compound  space group  functional  result
ErGaRh  Pnma  DFT-r2SCAN  nearest neighbours (Rh–Ga) 2.58 Å; nearest neighbours (Er–Rh) 2.81 Å
As3Ir6SiSr  P-6m2  DFT-r2SCAN  nearest neighbours (Ir–Si) 2.45 Å; nearest neighbours (Ir–As) 2.46 Å; nearest neighbours (Sr–As) 3.06 Å
Zr3TiPd2  P4mm  DFT-r2SCAN  nearest neighbours (Ti–Pd) 2.75 Å; nearest neighbours (Zr–Pd) 2.89 Å
Y2MgIr2  C2/c  DFT-r2SCAN  nearest neighbours (Ir–Ir) 2.55 Å; nearest neighbours (Mg–Ir) 2.68 Å; nearest neighbours (Y–Ir) 2.90 Å
Rh5Ru3  Pmm2  DFT-r2SCAN  nearest neighbours (Ru–Ru) 2.63 Å; nearest neighbours (Ru–Rh) 2.65 Å; nearest neighbours (Rh–Rh) 2.66 Å
BaFe4InO7  P21  r2SCAN+U  nearest neighbours (Fe–O) 1.88 Å; nearest neighbours (In–O) 2.16 Å; nearest neighbours (Ba–O) 2.76 Å
Mg3P4Pd7  C2/m  DFT-r2SCAN  nearest neighbours (Pd–P) 2.31 Å; nearest neighbours (Mg–Pd) 2.81 Å; nearest neighbours (Mg–P) 2.82 Å
BrMoSSe3  P-1  r2SCAN+rVV10  nearest neighbours (Se–Se) 2.31 Å; nearest neighbours (Se–S) 2.37 Å; nearest neighbours (Mo–S) 2.41 Å; nearest neighbours (Se–Br) 2.67 Å
AmCaLi6O6  P-31c  DFT-r2SCAN  nearest neighbours (Li–O) 1.95 Å; nearest neighbours (Am–O) 2.25 Å; nearest neighbours (Ca–O) 2.37 Å
Ru2GaAl  P4/mmm  DFT-r2SCAN  nearest neighbours (Ru–Al) 2.59 Å; nearest neighbours (Ru–Ga) 2.59 Å
CrCuO6Pt  P-31c  DFT-r2SCAN  nearest neighbours (Cr–O) 1.88 Å; nearest neighbours (Pt–O) 1.97 Å; nearest neighbours (Cu–O) 2.04 Å
MnIn2Se3S  P1  r2SCAN+rVV10  nearest neighbours (Mn–S) 2.40 Å; nearest neighbours (In–S) 2.49 Å; nearest neighbours (Mn–Se) 2.54 Å
Sc2IrGa3  Fmmm  DFT-r2SCAN  nearest neighbours (Ir–Ga) 2.47 Å; nearest neighbours (Sc–Ir) 2.86 Å; nearest neighbours (Sc–Ga) 2.94 Å
Ba3Fe2O9Ru  P-3m1  r2SCAN+U  nearest neighbours (Ru–O) 1.93 Å; nearest neighbours (Fe–O) 1.94 Å; nearest neighbours (Ba–O) 2.84 Å
IrTiZn3  P21/m  DFT-r2SCAN  nearest neighbours (Zn–Zn) 2.45 Å; nearest neighbours (Ti–Ir) 2.48 Å; nearest neighbours (Ir–Zn) 2.60 Å
CoLaZn  C2/m  DFT-r2SCAN  nearest neighbours (Co–Co) 2.33 Å; nearest neighbours (Co–Zn) 2.46 Å; nearest neighbours (La–Co) 2.64 Å